First-principles data

* nickel monosilicide (Pnma), germanium atoms randomly occupying silicon lattice sites, defect-to-lattice-site ratio 12.0:100, corresponding to 24% of the silicon positions: GGA-PBEsol shortest distance from Ge to the nearest Ge 2.74 Å, shortest distance from Ge to the nearest Si 2.68 Å, shortest distance from Ge to the nearest Ni 2.30 Å, shortest distance from Si to the nearest Si 2.62 Å, shortest distance from Si to the nearest Ni 2.24 Å, shortest distance from Ni to the nearest Ni 2.57 Å